Simulation summary

Q: What does r2SCAN ΔSCF on r2SCAN+rVV10 geometries give for a Cl atom (in Cl3H2NTa; bonded to Ta; one of 3 alike) of the adsorbed product of the step N-TaCl4* + NH3 → N-TaCl3(NH2)* + HCl (earlier: TaCl5 binds at N-H and loses Cl as HCl) on (0001) surface of β-Si3N4 with NH2 and NH coverages of 6.0 and 6.0 nm⁻² (0.67 nm⁻² coverage) (remark: its lab check passed, but had no case like this; the product may have lower forms)?
A: The Cl 2p3/2 XPS peak position on a binding-energy scale zeroed at the adsorbate-free surface's vacuum level and calibrated with one measured line is 202.47 eV.

Task: estimate the RPBE on PBEsol geometries result for Mo on W's site at the ⟨100⟩ edge dislocation in W (Im-3m) (Burgers vector ⟨100⟩, line along ⟨011⟩, glide plane (011), one defect per 8.9 Å of line) (remark: the same calculation in r2SCAN missed its lab check).
Answer: Eb to the dislocation, positive if attractive 0.21 eV

Q: What does HSE06 give for a scandium substitutional in cubic diamond (C) (remark: less sure for a partly filled d or f shell; the host's gap may be too narrow; not checked against measurements)?
A: The (1+/0) defect level above the top of the valence band is 0.71 eV, the (1+/0) defect level below the bottom of the conduction band is 4.59 eV, the (0/1−) defect level above the top of the valence band is 2.01 eV and the (0/1−) defect level below the bottom of the conduction band is 3.29 eV.

Q: What does LAK on r2SCAN+rVV10 geometries give for 2H-WS2:N (P63/mmc, [N] = 5.7×10²⁰ cm⁻³, 1.56% of S sites) (non-SOC calculation, bulk layered phase, ordered array of charge-neutral dopants, undoped lattice constants from r2SCAN+rVV10) (remark: the same calculation in HSE06 missed its lab check)?
A: The calculated band gap change of the undoped host at the same hole concentration in a jellium background is 0.003 eV, the conductivity effective mass of the undoped host with an equal hole concentration in jellium is 0.744 m0 and the ħω_p (unscreened, undoped host with jellium background, equal hole density) is 1.03 eV.

Task: estimate the r2SCAN+rVV10 result for a C atom (in CH3Zn; bonded to 3 H and Zn) of reacted ZnMe2 (split into CH3Zn (on Al and Ni) and CH3 (on Al and Ni)) on pristine NiAl (110) facet (1.08 nm⁻² coverage) (remark: other products may be lower).
Answer: d_C-H 1.09 Å, d_C-Zn 1.94 Å and vertical offset Δz from the highest non-H atom of the pre-adsorption surface 3.8 Å

Q: What does ωB97M-V/SMD//B3LYP-D4 give for H3PO4-assisted hydrolysis of the Si–N bond in the silicon nitride cluster model Si(NHSiH3)(NH2)2-NHSiH3 in aqueous solution (3 additional explicit H₂O, etchant at 1 mol L⁻¹, associative reaction path) (remark: this method missed its lab check; in ωB97M-V/SMD it lies below a neighboring minimum, so is no barrier from that side)?
A: The ΔG‡ of TS3 (step with 2 H transfers) with respect to the separated reactants at 25 °C is 7.9 kJ/mol, the free energy of the H-transfer transition state TS4 relative to the isolated reactants at 25 °C is -22.3 kJ/mol and the G_rel (TS5, H transfer, 25 °C, zero at separated reactants) is -16.9 kJ/mol.

Task: estimate the r2SCAN + Boltzmann transport with electron-phonon scattering result for ScCo2Si2 (I4/mmm) (remark: this method missed its lab check).
Answer: a-axis phonon-limited resistivity at 295 K 18.8 μΩ-cm, ρph along the c axis at 295 K 9.02 μΩ-cm, electron-phonon resistivity ρe-ph at 295 K (inverse of the orientationally averaged conductivity) 13.8 μΩ-cm and electron mean free path λ at 295 K, from the ρλ product and the phonon-limited resistivity 10.2 nm

Task: estimate the HSE06 (partly with r2SCAN force constants) + T-matrix and Boltzmann transport result for indium replacing aluminum in sapphire (Al2O3) (charge state -2, off-center In, phonon-carrier scattering neglected, directionally averaged) (remark: the same calculation in r2SCAN missed its lab check on dopants that give free carriers; the defect's scattering is probably a little low; may not be converged in the phonon mesh).
Answer: number density of defects degrading the 300 K lattice thermal conductivity by 10% 1.4e+19 cm⁻³ and number density of defects degrading the 300 K lattice thermal conductivity by 50% 2.3e+20 cm⁻³

Q: What does r2SCAN+rVV10 give for Ga,Nb-codoped polar orthorhombic HfO2 (Pca2₁) with 12.5% Ga and 12.5% Nb on the cation sites (at zero stress, single quasirandom Hf24Ga4Nb4O64 supercell without domain walls, tensor axes: 1 long axis, 3 along P (P = 0 in fluorite))?
A: The unrelaxed-ion elastic constant C33 is 460 GPa.

Task: estimate the r2SCAN result for an O atom (bonded to 1 In and 3 Zn at 1.94 to 2.22 Å) in amorphous In-Ga-Zn oxide (In:Ga:Zn = 1:1:4) (defect-free, quenched sample 1) (remark: such values missed their lab check; a learned potential made the glass).
Answer: ¹⁷O quadrupolar coupling constant C_Q 1.91 MHz and electric field gradient asymmetry parameter 0.68

Q: What does transition-state theory on HSE06-D3(BJ)//r2SCAN+rVV10 give for the reaction Ru(tmm)(CO)3 → Ru(tmm)(CO)2* + CO (Ru(tmm)(CO)3 = tricarbonyl(trimethylenemethane)ruthenium) at a full inhibitor layer of butylphosphonic acid (bound by BuPO3H2 + OH* → PC4H10O3* + H2O; 0.7 per nm²) on methylated amorphous SiO2 (a model of SiOCH), with 2.8 Si-CH3 and 1.4 OH per nm² (1.45 nm² cell, gas at 10 Pa) (remark: not checked against measurements; one patch of a glass that a learned potential made; the slab may have a lower form; with estimated vibrations)?
A: The activation energy for reaction out of the adsorbed state from the Arrhenius equation at 250 °C is 1.88 eV, the log10 of the forward rate constant from the adsorbed state (s⁻¹) at 250 °C is -5.0, the log10 kr (reverse reaction, kr in s⁻¹) at 250 °C is 11.8, the Ea,des of the gaseous product at 250 °C (Arrhenius) is 0.16 eV, the log10 k_des (k_des in s⁻¹) for the gaseous product at 250 °C is 12.4 and the log10 of the fraction of impinging molecules that react at 250 °C is -17.4.

Q: What does HISS give for a threefold-coordinated Si atom with one dangling bond and three Si neighbours, near the interface between Al2O3 and Si(001) (0.9 Å into the Si from interface 1, the upper (001) face of Si against Al2O3, total charge 0, reaction: Si-H + H2O → Si-OH + H2) (remark: one path at one site in one model; an end point may not be fully relaxed; the path dips below its end; not checked against measurements)?
A: The energy of the final state with respect to the neutral passivated site alone and a free H2O molecule is -0.08 eV.